When V_Sn⁰ in Zr5CuSn3 [P6_3/mcm] (36-atom simulation cell, with respect to the elemental phases) is calculated with r2SCAN, the formation energy E_f is 4.05 eV.